Calculated properties

BaMgO2 [P3121] was studied in DFT (r2SCAN), where its unit cell dimension a equals 5.898 angstrom and its length of lattice vector c equals 6.747 angstrom.